gas-phase dissociation Rh(dmae) → Rh + dmae, dmae: 2-dimethylaminoethoxo
functional: PBE0-D3(BJ)//ωB97X-D3(BJ)
remark: not checked against measurements; a ground state's spin is unsure; an atom's spin-orbit lowering may be too small
bond dissociation energy at 0 K: 2.99 eV

the gas-phase dissociation CF3CH2CH3 → CF3CH2 + CH3, parent molecule: 1,1,1-trifluoropropane
functional: CCSD(T)//ωB97X-D3(BJ)
remark: not checked against measurements
bond dissociation energy at 0 K: 3.97 eV

the gas-phase dissociation GaCl2(OtBu) → GaCl(OtBu) + Cl
functional: B2GP-PLYP-D3(BJ)//ωB97X-D3(BJ)
remark: not checked against measurements
bond dissociation energy at 0 K: 4.18 eV

removal of SH from gaseous AlH2(SH) to leave AlH2
functional: ωB97M-V//ωB97X-D3(BJ)
remark: not checked against measurements
bond dissociation energy at 0 K: 4.18 eV

gas-phase dissociation Ir(thd)(CO)2 → Ir(thd)(CO) + CO, thd: 2,2,6,6-tetramethyl-3,5-heptanedionato
functional: B2GP-PLYP-D3(BJ)//ωB97X-D3(BJ)
remark: not checked against measurements
bond dissociation energy at 0 K: 3.17 eV

gas-phase dissociation PCl2(NEtMe) → PCl(NEtMe) + Cl
functional: PBE0-D3(BJ)//ωB97X-D3(BJ)
remark: not checked against measurements
bond dissociation energy at 0 K: 3.48 eV

LaCl3 → LaCl2 + Cl (gas phase)
functional: PBE0-D3(BJ)//ωB97X-D3(BJ)
remark: not checked against measurements
bond dissociation energy at 0 K: 5.23 eV

AlCl2Br → AlCl2 + Br (gas phase)
functional: B2GP-PLYP-D3(BJ)//ωB97X-D3(BJ)
remark: not checked against measurements
bond dissociation energy at 0 K: 4.20 eV

removal of CO from gaseous IrH(CO)3 to leave IrH(CO)2
functional: r²SCAN-D4//ωB97X-D3(BJ)
remark: not checked against measurements
bond dissociation energy at 0 K: 2.16 eV

CFBr2I → CFBr2 + I (gas phase)
functional: B2GP-PLYP-D3(BJ)//ωB97X-D3(BJ)
remark: not checked against measurements
bond dissociation energy at 0 K: 1.85 eV

gas-phase dissociation GeH2(iBu) → GeH2 + iBu
functional: PBE0-D3(BJ)//ωB97X-D3(BJ)
remark: not checked against measurements
bond dissociation energy at 0 K: 2.11 eV

gas-phase dissociation GaF3(NHMe2) → GaF3 + HNMe2
functional: PBE0-D3(BJ)//ωB97X-D3(BJ)
remark: not checked against measurements
bond dissociation energy at 0 K: 1.80 eV

gas-phase dissociation Si(vinyl)Cl3 → Si(vinyl)Cl2 + Cl
functional: ωB97M-V//ωB97X-D3(BJ)
remark: not checked against measurements
bond dissociation energy at 0 K: 4.82 eV

CH2FCH2 → C2H4 + F (gas phase), parent molecule: 2-fluoroethyl radical
functional: r²SCAN-D4//ωB97X-D3(BJ)
remark: not checked against measurements
bond dissociation energy at 0 K: 2.26 eV

the gas-phase dissociation Mo(PhEt)(CO)3 → Mo(CO)3 + PhEt, PhEt: ethylbenzene
functional: ωB97M-V//ωB97X-D3(BJ)
remark: not checked against measurements
bond dissociation energy at 0 K: 2.80 eV

the gas-phase dissociation Ta(NtBu)(NMe2) → Ta(NtBu) + NMe2
functional: PBE0-D3(BJ)//ωB97X-D3(BJ)
remark: not checked against measurements
bond dissociation energy at 0 K: 3.69 eV